hydroxyl-covered monoclinic HfO<sub>2</sub>(-111) with OH densities of 2.3 nm⁻² (terminal) and 2.3 nm⁻² (bridging), surface Hf atom (bonded to 6 O, and to F of the adsorbate; 1.7 Å below the adsorbate-free surface's top heavy atom; Hf-O 1.96 to 2.56 Å, Hf-adsorbate F 2.33 Å) beside reacted NF3 (split into FN (on O) and 2 × F (on Hf)), adsorption density 0.76 nm⁻² by HSE06 ΔSCF on r2SCAN+rVV10 geometries (remark: its lab check passed, but had no case like this; other products may be lower; less sure for a transition metal in a compound) => core-level Hf 4f7/2 binding-energy shift (relative to the substrate's own line) 0.58 eV